DFT results

- aqueous Ge(OH)₃-OGe(OH)₃ + HF reaction (Ge–O cleavage, GeO₂ cluster model), no added explicit water, 1 mol L⁻¹ etchant, associative reaction path: ωB97M-V/SMD//B3LYP-D4 (remark: this method missed its lab check) electronic energy of the reactant complex relative to the isolated reactants -40.7 kJ mol⁻¹, Eel(TS1) − Eel(separated reactants) for Ge–F bond formation with H transfer -2.6 kJ mol⁻¹, electronic energy of the intermediate adduct with respect to the isolated reactants -60.2 kJ mol⁻¹, relative electronic energy of transition state 2 (Ge-O scission and H transfer, separated reactants as zero) 27.4 kJ mol⁻¹, ΔE_elec of the product complex vs. separated reactants -53.7 kJ mol⁻¹
- H₃O⁺-mediated Ti–O bond hydrolysis in Ti(OH)₂F–OTi(OH)₃ (TiO₂ cluster model) in aqueous solution, hydrolytic pathway, 1 M etchant, 3 added explicit waters: ωB97M-V/SMD//B3LYP-D4 (remark: this method missed its lab check; includes the metal's uptake of water; the metal may hold too few waters; forms with a further bridge, which can be much lower, were left out) electronic energy of the reactant complex relative to the isolated reactants -114.9 kJ mol⁻¹, classical barrier height for Ti–O bond rupture relative to separated reactants -69.7 kJ mol⁻¹, ΔE_elec of the product complex vs. separated reactants -72.9 kJ mol⁻¹
- the aqueous cleavage of the Si-N bond of Si(NH2)2(OH)-NHSiH3 (a cluster model of silicon nitride) by HF, 1 further explicit water, etchant at 1 mol/L, associative path: ωB97M-V/SMD//B3LYP-D4 (remark: this method missed its lab check) electronic energy of the reactant complex relative to the isolated reactants -48.7 kJ mol⁻¹, electronic energy of the first saddle point (Si–F bond formation) measured from the separated reactants -44.3 kJ mol⁻¹, ΔEel (separated reactants → INT1 adduct) -116.3 kJ mol⁻¹, ΔE(TS2, 2 H transfers) relative to separated reactants -38.2 kJ mol⁻¹, Eel(INT2, adduct) − Eel(separated reactants) -66.1 kJ mol⁻¹, ΔE(TS3, Si–N cleavage) relative to isolated reactants -49.2 kJ mol⁻¹
- the aqueous cleavage of the Si-Si bond of SiH(SiH3)2-SiH3 (a cluster model of silicon) by HF2⁻, 1 further explicit water, etchant at 1 mol/L, associative path: ωB97M-V/SMD//B3LYP-D4 (remark: this method missed its lab check; with so few waters the separated reactants lie too high, so the etchant seems too reactive) electronic energy of the reactant complex relative to the isolated reactants -18.8 kJ mol⁻¹, electronic energy of the first saddle point (Si–F bond formation) measured from the separated reactants 12.5 kJ mol⁻¹, ΔEel (separated reactants → INT1 adduct) 10.2 kJ mol⁻¹, electronic energy of the second intermediate (bond cleaved, new group on the central atom) relative to the separated reactants 62.8 kJ mol⁻¹, electronic energy of the hydrogen-transfer transition state (TS3) referenced to the infinitely separated reactants 65.0 kJ mol⁻¹, ΔE_elec of the product complex vs. separated reactants -105.9 kJ mol⁻¹
- aqueous WO₂(OH)-OWO₂OH + HF reaction (W–O cleavage, WO₃ cluster model), 1 further explicit water, [etchant] = 1 M, path with the metal binding the incoming group first: ωB97M-V/SMD//B3LYP-D4 (remark: this method missed its lab check; includes the metal's uptake of water; the metal may hold too few waters; forms with a further bridge, which can be much lower, were left out) electronic energy of the reactant complex relative to the isolated reactants -34.9 kJ mol⁻¹, Eel(TS1) − Eel(separated reactants) for W–F bond formation with H transfer -27.6 kJ mol⁻¹, electronic energy of the pre-cleavage intermediate bearing a new non-water ligand on the metal, referenced to the free reactants -100.6 kJ mol⁻¹, ΔE_elec of the product complex vs. separated reactants -58.0 kJ mol⁻¹
- oxidation of the Ge–Si bond in Ge(SiH₃)₃-SiH₃ (a cluster model of SiGe) by aqueous H₂O₂ in the presence of HF, 3 additional explicit water molecules, 1 M preassociated etchant, stepwise oxidation: ωB97M-V/SMD//B3LYP-D4 (remark: this method missed its lab check) electronic energy of the reactant complex relative to the isolated reactants -21.3 kJ mol⁻¹, electronic energy of TS1 (Si–O bond formation and 2 H transfers) relative to the separated reactants 54.3 kJ mol⁻¹, ΔE_INT with the bond unbroken vs. separated reactants 52.5 kJ mol⁻¹, electronic energy of the second transition state relative to the separated reactants (Ge-O forms, Ge-Si breaks, O-O breaks and 2 H transfers) 69.9 kJ/mol, ΔE_elec of the product complex vs. separated reactants -437.5 kJ mol⁻¹
- reaction in water of the HF₂⁻ anion with the silicon nitride model compound Si(OH)₃-NHSiH₃ to break the Si–N bond, 4 additional explicit water molecules, 1 M etchant, associative mechanism: ωB97M-V/SMD//B3LYP-D4 (remark: this method missed its lab check) electronic energy of the reactant complex relative to the isolated reactants -44.3 kJ mol⁻¹, Eel(TS1) − Eel(separated reactants) for Si–F bond formation with H transfer -20.1 kJ mol⁻¹, ΔEel (separated reactants → INT1 adduct) -43.6 kJ mol⁻¹, relative electronic energy of TS2 (H transfer, separated reactants as zero) -22.8 kJ mol⁻¹, Eel(INT2, adduct) − Eel(separated reactants) -84.0 kJ mol⁻¹, ΔE(TS3, Si–N cleavage) relative to isolated reactants -72.0 kJ mol⁻¹
- aqueous cleavage of the Si-Si bond of Si(OH)-Si at a corner of a ten-atom cage cut from silicon and capped with H, as on a (111) face (a cluster model of silicon) by water (helped by NH3), reactants plus 3 explicit H2O, etchant conc. 1 M, direct non-adduct route: ωB97M-V/SMD//B3LYP-D4 (remark: this method missed its lab check) electronic energy of the reactant complex relative to the isolated reactants -48.5 kJ mol⁻¹, electronic energy of the first transition state relative to the separated reactants (Si-O forms, Si-Si breaks and H transfer) -2.8 kJ/mol, ΔEel(INT, bond cleaved, new group on the central atom) vs. separated reactants -27.0 kJ mol⁻¹, relative electronic energy of TS2 (H transfer, separated reactants as zero) 0.6 kJ mol⁻¹, ΔE_elec of the product complex vs. separated reactants -108.4 kJ mol⁻¹
- oxidation of the Si–Ge linkage in the SiGe model compound Si(OH)₂F–GeH₃ with AcOOH in H2O, stepwise oxidation mechanism, 3 additional explicit waters, etchant concentration 1 mol/L: ωB97M-V/SMD//B3LYP-D4 (remark: this method missed its lab check) electronic energy of the reactant complex relative to the isolated reactants -43.6 kJ mol⁻¹, Eel(TS1) − Eel(separated reactants) for Si–O bond formation with H transfer -5.7 kJ mol⁻¹, electronic energy of the intermediate adduct with respect to the isolated reactants -22.7 kJ mol⁻¹, electronic energy of the second transition state relative to the separated reactants, Ge-O forms, Si-Ge breaks, O-O breaks and H transfer 1.9 kJ mol⁻¹, ΔE_elec of the product complex vs. separated reactants -529.5 kJ mol⁻¹
- aqueous cleavage of the Si-O bond of Si(OH)3-OB(OH)3⁻ (a cluster model of borosilicate glass) by HF with H3PO4, explicit solvation by 3 extra waters, 1 molar etchant in preassociated form, associative channel: ωB97M-V/SMD//B3LYP-D4 (remark: this method missed its lab check) electronic energy of the reactant complex relative to the isolated reactants -94.6 kJ mol⁻¹, electronic energy of the first saddle point (Si–F bond formation) measured from the separated reactants -52.2 kJ mol⁻¹, ΔEel (separated reactants → INT1 adduct) -82.4 kJ mol⁻¹, relative electronic energy of TS2 (H transfer, separated reactants as zero) -74.3 kJ mol⁻¹, Eel(INT2, adduct) − Eel(separated reactants) -87.8 kJ mol⁻¹, ΔE(TS3, Si–O cleavage) relative to isolated reactants -81.3 kJ mol⁻¹
- the aqueous cleavage of the Si-O bond of Si(OH)2F-OSiH3 (a cluster model of SiO2) by H3PO4, 1 further explicit water, etchant at 1 mol/L, associative path: ωB97M-V/SMD//B3LYP-D4 (remark: this method missed its lab check) electronic energy of the reactant complex relative to the isolated reactants -51.1 kJ mol⁻¹, electronic energy of the first saddle point (Si–O bond formation) measured from the separated reactants -40.1 kJ mol⁻¹, ΔEel (separated reactants → INT1 adduct) -45.1 kJ mol⁻¹, relative electronic energy of TS2 (H transfer, separated reactants as zero) -8.4 kJ mol⁻¹, Eel(INT2, adduct) − Eel(separated reactants) -18.2 kJ mol⁻¹, ΔE(TS3, Si–O cleavage) relative to isolated reactants -15.9 kJ mol⁻¹
- aqueous cleavage of the Ge-Si bond of Ge(OH)2-Si on an edge of a ten-atom cage cut from silicon and capped with H, as on a (100) face, with Si elsewhere (a cluster model of SiGe) by HF2⁻, 3 additional explicit water molecules, 1 M etchant, associative mechanism: ωB97M-V/SMD//B3LYP-D4 (remark: this method missed its lab check) electronic energy of the reactant complex relative to the isolated reactants -52.5 kJ mol⁻¹, electronic energy of the first saddle point (Ge–F bond formation) measured from the separated reactants -26.8 kJ mol⁻¹, ΔEel (separated reactants → INT1 adduct) -40.7 kJ mol⁻¹, electronic energy of TS2 (Ge-Si bond cleavage) relative to the separated reactants 34.4 kJ mol⁻¹, electronic energy of the second intermediate (bond cleaved, new group on the central atom) relative to the separated reactants 29.9 kJ mol⁻¹, third transition-state electronic energy for 3 hydrogen transfers, referenced to infinitely separated reactants 73.5 kJ mol⁻¹
- Si–N bond-breaking reaction of Si(NH₂)₂(OH)-NH₂ (a cluster representing silicon nitride) with HF and H₃PO₄ in water, explicit solvation by 3 extra waters, 1 molar etchant in preassociated form, associative channel: ωB97M-V/SMD//B3LYP-D4 (remark: this method missed its lab check) electronic energy of the reactant complex relative to the isolated reactants -81.7 kJ mol⁻¹, Eel(TS1) − Eel(separated reactants) for Si–F bond formation with H transfer -70.1 kJ mol⁻¹, ΔEel (separated reactants → INT1 adduct) -126.6 kJ mol⁻¹, Eel(INT2, adduct) − Eel(separated reactants) -106.4 kJ mol⁻¹, ΔE(TS2, 2 H transfers) relative to separated reactants -102.8 kJ mol⁻¹, electronic energy change from the isolated reactants to intermediate 3 (adduct) -185.7 kJ mol⁻¹
- the aqueous cleavage of the Al-N bond of Al(OH)F(H2O)-NHAl(OH)2(H2O) (a cluster model of AlN) by HF2⁻, 3 further explicit waters, etchant at 1 mol/L, a path on which the metal first binds the new group: ωB97M-V/SMD//B3LYP-D4 (remark: this method missed its lab check; includes the metal's uptake of water; the metal may hold too few waters; forms with a further bridge, which can be much lower, were left out) electronic energy of the reactant complex relative to the isolated reactants -112.7 kJ mol⁻¹, Eel(TS1) − Eel(separated reactants) for Al–F bond formation with H transfer -64.7 kJ mol⁻¹, ΔE_elec of Int1 (incoming non-aqua ligand coordinated to the metal, bond not yet cleaved) relative to infinitely separated reactants -140.2 kJ mol⁻¹, electronic energy of transition state 2, where the aluminum–fluorine bond forms, relative to infinitely separated reactants -102.5 kJ mol⁻¹, relative electronic energy of intermediate 2 with the bond uncleaved and a new ligand other than water at the metal center (separated reactants = 0) -166.7 kJ mol⁻¹, ΔE_elec of the product complex vs. separated reactants -189.8 kJ mol⁻¹
- Sn–O bond cleavage in Sn(CH₃)(OH)₂-OSn(OH)₂CH₃ (tin-oxo photoresist cluster model) by HBr in aqueous solution, 3 additional explicit water molecules, 1 M preassociated etchant, incoming ligand binds to the metal first: ωB97M-V/SMD//B3LYP-D4 (remark: this method missed its lab check; includes the metal's uptake of water; the metal may hold too few waters; forms with a further bridge, which can be much lower, were left out) electronic energy of the reactant complex relative to the isolated reactants -114.7 kJ mol⁻¹, electronic energy of the first saddle point (Sn–Br bond formation) measured from the separated reactants -108.3 kJ mol⁻¹, electronic energy of TS2 (Sn-O bond cleavage) relative to the separated reactants -111.2 kJ mol⁻¹, ΔE_elec of the product complex vs. separated reactants -117.4 kJ mol⁻¹
- the aqueous cleavage of the Si-Si bond of SiF3-SiH3 (a cluster model of silicon) by water (helped by NH3), 3 further explicit waters, etchant at 1 mol/L, associative path: ωB97M-V/SMD//B3LYP-D4 (remark: this method missed its lab check) electronic energy of the reactant complex relative to the isolated reactants -30.4 kJ mol⁻¹, electronic energy of TS1 (Si–O bond formation and 2 H transfers) relative to the separated reactants -31.2 kJ mol⁻¹, ΔEel (separated reactants → INT1 adduct) -103.9 kJ mol⁻¹, electronic energy at the second saddle point (breaking Si···Si bond) with the separated reactants taken as zero -17.2 kJ mol⁻¹, electronic energy of the second intermediate (bond cleaved, new group on the central atom) relative to the separated reactants -28.9 kJ mol⁻¹, third transition-state electronic energy for 2 hydrogen transfers, referenced to infinitely separated reactants -9.3 kJ mol⁻¹
- breaking of the Al-As bond in a cluster model of AlAs, Al(OH)₂(H₂O)-AsH₂, on reaction with OH⁻ in the aqueous phase, hydrolytic pathway, 1 M etchant, 3 added explicit waters: ωB97M-V/SMD//B3LYP-D4 (remark: this method missed its lab check; includes the metal's uptake of water; the metal may hold too few waters) electronic energy of the reactant complex relative to the isolated reactants -145.0 kJ mol⁻¹, electronic energy of the first transition state relative to the separated reactants (Al-As breaks) -116.3 kJ/mol, electronic energy of the intermediate relative to the separated reactants (with the bond broken and no new group other than water on the metal) -129.8 kJ/mol, relative electronic energy of TS2 (H transfer, separated reactants as zero) -121.9 kJ mol⁻¹, ΔE_elec of the product complex vs. separated reactants -197.5 kJ mol⁻¹
- breaking of the Ta-O bond in a cluster model of Ta₂O₅, TaO(OH)₂-OTaO(OH)₂, on reaction with OH⁻ in the aqueous phase, hydrolytic pathway, 1 M etchant, 3 added explicit waters: ωB97M-V/SMD//B3LYP-D4 (remark: this method missed its lab check; includes the metal's uptake of water; the metal may hold too few waters; forms with a further bridge, which can be much lower, were left out) electronic energy of the reactant complex relative to the isolated reactants -223.9 kJ mol⁻¹, classical barrier height for Ta–O bond rupture relative to separated reactants -172.8 kJ mol⁻¹, ΔE_elec of the product complex vs. separated reactants -178.2 kJ mol⁻¹
- oxidative attack of aqueous HO₂⁻ on the Si–Ge bond of the SiH₂(GeH₃)–GeH₃ cluster model of SiGe, cluster-continuum, 1 added explicit waters, etchant at 1 M, stepwise oxidative path: ωB97M-V/SMD//B3LYP-D4 (remark: this method missed its lab check; with so few waters the separated reactants lie too high, so the etchant seems too reactive) electronic energy of the reactant complex relative to the isolated reactants -17.1 kJ mol⁻¹, electronic energy of the first saddle point (Si–O bond formation) measured from the separated reactants -22.9 kJ mol⁻¹, electronic energy of the intermediate adduct with respect to the isolated reactants -45.1 kJ mol⁻¹, Eel(TS2) − Eel(separated reactants) for Ge-O bond formation and Si-Ge and O-O bond cleavage -8.1 kJ mol⁻¹, ΔE_elec of the product complex vs. separated reactants -472.1 kJ mol⁻¹
- silicon–hydrogen bond cleavage by the NH₂O⁻ ion in water for silicon modeled as a Si(SiH₃)₂(OH)-H cluster, 3 additional explicit water molecules, 1 M etchant, associative mechanism: ωB97M-V/SMD//B3LYP-D4 (remark: this method missed its lab check) electronic energy of the reactant complex relative to the isolated reactants -82.9 kJ mol⁻¹, Eel(TS1) − Eel(separated reactants) for Si–O bond formation with H transfer -58.6 kJ mol⁻¹, electronic energy of the intermediate adduct with respect to the isolated reactants -77.8 kJ mol⁻¹, electronic energy of the second transition state relative to the separated reactants (Si-H breaks and 2 H transfers) -18.0 kJ/mol, ΔE_elec of the product complex vs. separated reactants -122.8 kJ mol⁻¹
- Si-Si oxidation step for Si in HF/H₂O₂/H2O solution (cluster model: SiH(OH)₂-SiH₃), 3 additional explicit water molecules, 1 M preassociated etchant, stepwise oxidation: ωB97M-V/SMD//B3LYP-D4 (remark: this method missed its lab check) electronic energy of the reactant complex relative to the isolated reactants -39.7 kJ mol⁻¹, Eel(TS1) − Eel(separated reactants) for Si–O bond formation with H transfer 12.2 kJ mol⁻¹, electronic energy of the intermediate adduct with respect to the isolated reactants 6.3 kJ mol⁻¹, electronic energy of the second transition state relative to the separated reactants (Si-O forms, Si-Si breaks, O-O breaks and 2 H transfers) 35.0 kJ/mol, ΔE_elec of the product complex vs. separated reactants -601.4 kJ mol⁻¹
- aqueous Ge(SiH₃)(OH)₂-SiH₃ + HF reaction (Ge–Si cleavage, SiGe cluster model), reactants plus 2 explicit H2O, etchant conc. 1 M, direct non-adduct route: ωB97M-V/SMD//B3LYP-D4 (remark: this method missed its lab check) electronic energy of the reactant complex relative to the isolated reactants -35.8 kJ mol⁻¹, electronic energy of the first transition state relative to the separated reactants (Ge-F forms, Ge-Si breaks and 2 H transfers) 106.4 kJ/mol, ΔEel(INT, bond cleaved, new group on the central atom) vs. separated reactants 102.7 kJ mol⁻¹, ΔE(TS2, 2 H transfers) relative to separated reactants 105.5 kJ mol⁻¹, ΔE_elec of the product complex vs. separated reactants -68.7 kJ mol⁻¹
- the aqueous cleavage of the Si-Si bond of SiH2(SiH3)-SiH3 (a cluster model of silicon) by F⁻, 4 further explicit waters, etchant at 1 mol/L, associative path: ωB97M-V/SMD//B3LYP-D4 (remark: this method missed its lab check) electronic energy of the reactant complex relative to the isolated reactants -28.0 kJ mol⁻¹, electronic energy of the first saddle point (Si–F bond formation) measured from the separated reactants 5.9 kJ mol⁻¹, ΔEel (separated reactants → INT1 adduct) -9.7 kJ mol⁻¹, electronic energy of the second transition state relative to the separated reactants (Si-O forms and Si-Si breaks) 56.5 kJ/mol, electronic energy of the second intermediate (bond cleaved, new group on the central atom) relative to the separated reactants 31.0 kJ mol⁻¹, third transition-state electronic energy for 2 hydrogen transfers, referenced to infinitely separated reactants 55.2 kJ mol⁻¹
- hydrolysis of the Si–O bond in the SiO₂ cluster model SiF₃-OSiH₃ by H2O in aqueous solution, 1 extra explicit H2O, pure water, associative mechanism: ωB97M-V/SMD//B3LYP-D4 (remark: this method missed its lab check) electronic energy of the reactant complex relative to the isolated reactants -20.1 kJ mol⁻¹, ΔEel (separated reactants → INT1 adduct) -34.7 kJ mol⁻¹, ΔE(TS2, 2 H transfers) relative to separated reactants 0.0 kJ mol⁻¹, Eel(INT2, adduct) − Eel(separated reactants) -21.4 kJ mol⁻¹, ΔE(TS3, Si–O cleavage) relative to isolated reactants -12.1 kJ mol⁻¹, ΔE_elec of the product complex vs. separated reactants -16.4 kJ mol⁻¹
- rupture of the B-O bond between BF₃ and OSiH₃ in the monoanionic borosilicate glass cluster by H2O in water, 3 additional explicit water molecules, pure water, direct pathway without an adduct: ωB97M-V/SMD//B3LYP-D4 (remark: this method missed its lab check) electronic energy of the reactant complex relative to the isolated reactants -33.8 kJ mol⁻¹, electronic energy of the transition state relative to the separated reactants (B-O forms and B-O breaks) 126.5 kJ/mol, ΔE_elec of the product complex vs. separated reactants -20.7 kJ mol⁻¹
- breaking of the Hf-O bond in a cluster model of HfO₂, Hf(OH)F₂-OHf(OH)₃, on reaction with OH⁻ in the aqueous phase, hydrolytic pathway, 1 M etchant, 3 added explicit waters: ωB97M-V/SMD//B3LYP-D4 (remark: this method missed its lab check; includes the metal's uptake of water; the metal may hold too few waters; forms with a further bridge, which can be much lower, were left out) electronic energy of the reactant complex relative to the isolated reactants -255.5 kJ mol⁻¹, classical barrier height for Hf–O bond rupture relative to separated reactants -196.3 kJ mol⁻¹, ΔE_elec of the product complex vs. separated reactants -201.3 kJ mol⁻¹
- the aqueous oxidation of the Si-H bond of SiH2(SiH3)-H (a cluster model of silicon) by H2O2 with HCl, 3 further explicit waters, etchant at 1 mol/L, its parts already together, one-step oxidation: ωB97M-V/SMD//B3LYP-D4 (remark: this method missed its lab check) electronic energy of the reactant complex relative to the isolated reactants -17.9 kJ mol⁻¹, ΔE_elec of the product complex vs. separated reactants -458.3 kJ mol⁻¹
- aqueous cleavage of the Si-B bond of SiH2(OH)-BH3⁻ (a cluster model of boron-doped silicon) by HF with H3O⁺, 3 extra explicit H2O, [preassociated etchant] = 1 M, direct route, no adduct: ωB97M-V/SMD//B3LYP-D4 (remark: this method missed its lab check) electronic energy of the reactant complex relative to the isolated reactants -51.1 kJ mol⁻¹, first transition-state electronic energy relative to separated reactants (H-transfer step) 0.3 kJ mol⁻¹, ΔE_INT with the bond unbroken vs. separated reactants -70.6 kJ mol⁻¹, electronic energy of the second transition state relative to the separated reactants (Si-F forms, Si-B breaks and 2 H transfers) -59.5 kJ/mol, ΔE_elec of the product complex vs. separated reactants -165.1 kJ mol⁻¹
- cleavage of the Si–Si bond in the Si cluster model SiH(OH)₂-SiH₃ by aqueous NH₂O⁻, 3 additional explicit water molecules, 1 M etchant, associative mechanism: ωB97M-V/SMD//B3LYP-D4 (remark: this method missed its lab check) electronic energy of the reactant complex relative to the isolated reactants -88.0 kJ mol⁻¹, electronic energy of the first saddle point (Si–O bond formation) measured from the separated reactants -60.0 kJ mol⁻¹, ΔEel (separated reactants → INT1 adduct) -79.8 kJ mol⁻¹, electronic energy at the second saddle point (breaking Si···Si bond) with the separated reactants taken as zero -56.1 kJ mol⁻¹, electronic energy of the second intermediate (bond cleaved, new group on the central atom) relative to the separated reactants -81.7 kJ mol⁻¹, electronic energy of the hydrogen-transfer transition state (TS3) referenced to the infinitely separated reactants -73.4 kJ mol⁻¹
- aqueous cleavage of the Si-O bond of SiF-O at a bridgehead of the cage Si(OSiH2O)3SiH (a cluster model of SiO2) by F⁻, 3 additional explicit water molecules, 1 M etchant, associative mechanism: ωB97M-V/SMD//B3LYP-D4 (remark: this method missed its lab check) electronic energy of the reactant complex relative to the isolated reactants -26.1 kJ mol⁻¹, electronic energy of the first saddle point (Si–F bond formation) measured from the separated reactants -24.7 kJ mol⁻¹, electronic energy of the intermediate adduct with respect to the isolated reactants -68.9 kJ mol⁻¹, electronic energy of TS2 (Si-O bond cleavage) relative to the separated reactants -26.9 kJ mol⁻¹, ΔE_elec of the product complex vs. separated reactants -85.9 kJ mol⁻¹
- the aqueous cleavage of the Ge-H bond of GeH2(SiH3)-H (a cluster model of SiGe) by HF with H3O⁺, 3 further explicit waters, etchant at 1 mol/L, its parts already together, direct path with no adduct: ωB97M-V/SMD//B3LYP-D4 (remark: this method missed its lab check) electronic energy of the reactant complex relative to the isolated reactants -18.6 kJ mol⁻¹, transition-state electronic energy relative to separated reactants, Ge-F bond making, Ge-H scission and 3 H transfers 88.4 kJ mol⁻¹, ΔE_elec of the product complex vs. separated reactants -22.5 kJ mol⁻¹
- reaction of aqueous HF₂⁻ with Si(SiH₃)₃-Cl (a cluster model of Si after halogen etching) that breaks the Si-Cl bond, 4 additional explicit water molecules, 1 M etchant, associative mechanism: ωB97M-V/SMD//B3LYP-D4 (remark: this method missed its lab check) electronic energy of the reactant complex relative to the isolated reactants -39.9 kJ mol⁻¹, electronic energy of the intermediate adduct with respect to the isolated reactants -73.7 kJ mol⁻¹, ΔE_elec of the product complex vs. separated reactants -84.4 kJ mol⁻¹